DFT results

According to r²SCAN, AgAuF (P3m1) has an ε′(633 nm) of 4.1 and an ε2 at 633 nm of 6.3.